First-principles data

InSb-IV (Cmcm), (001) surface plane, top layer In, then Sb | r²SCAN+rVV10 | work function 3.78 eV [lab value: InSb (F-43m): work function = 4.77 eV (300 K, photoelectric emission)]
rhombohedral Y2Mg17 (R-3m), (0001) surface plane, top layer Mg, then 3 Mg | r²SCAN | work function 3.86 eV
orthorhombic Y4Ni3Cu (Pmm2), (001) surface plane, top layer Y, then Cu and, on the other side, top layer Y, then Ni | r²SCAN | surface energy averaged over both terminations 0.95 J/m2 | mean direction-averaged surface stress (tensile positive) 1.0 N/m
monoclinic ZrO2 (P21/c), Ta–Mg defect pair (Ta_{Zr}–Mg_{Zr}) | r²SCAN | binding energy Eb (Mg_{Zr}^-2 + Ta_{Zr}^+1 → (Mg_{Zr}-Ta_{Zr})^-1, > 0 is attractive) 0.50 eV | binding energy Eb (Mg_{Zr}^-2 + Ta_{Zr}^0 → (Mg_{Zr}-Ta_{Zr})^-2, > 0 is attractive) 0.13 eV
monoclinic C3H4CuN3S (P21/c) | r²SCAN+rVV10 | single-layer thickness (outermost atoms, center to center) 8.71 angstrom | bulk layer spacing d 7.80 angstrom | minimum interatomic separation between neighbouring layers 2.12 angstrom
monoclinic AgInW2O8 (P2/c), Ag–In antisite pair, charge: 0 | r²SCAN | total energy change on exchanging the positions of two nearby atoms 0.95 eV
tetragonal SrLa2S2F4 (I4/mmm), S antisite on the F site (S_{F}), growth conditions giving the lowest defect formation energy | r²SCAN with HSE06 band edges | formation energy for EF in the middle of the band gap 1.70 eV
monoclinic BaAl4O7 (C2/c), (001) surface plane, top layer O, then O and Al2O, from the bulk band edges | r²SCAN | ionization potential 6.03 eV
ZrS3 (Cmcm), O on S's site, site 4c at 0 0.72 0.25, in the growth that favours it most | r²SCAN+rVV10 with HSE06 band edges | formation energy for EF in the middle of the band gap 1.32 eV
sillimanite (Al2SiO5) (Pnma), Al on Si's site | r²SCAN with HSE06 band edges | spectral width of the emission at T = 300 K (e⁻ capture, initial q = 0) 0.76 eV
triclinic Pd(AsF6)2 (P-1), (001) surface plane, top layer F, then F, F and As | r²SCAN+rVV10 | γ_surf 0.12 J/m2
Cu2CdSiTeSe3 (Cm), (110) surface, ending in half a plane of Te over Cd, from the bulk band edges | r²SCAN | electron affinity (EA) 3.82 eV